Computed values

r2SCAN gives a (110)-oriented surface of cubic ZrRh₃B (space group Pm-3m) a surface energy per unit area of 2.30 J m⁻².
Meep, on r²SCAN predicts that orthorhombic ScSiH (space group Cmcm) has a wire-grid polarizer extinction ratio at 193 nm of 18.1 dB and a transmittance of the wire-grid polariser at a wavelength of 193 nm of 32 %.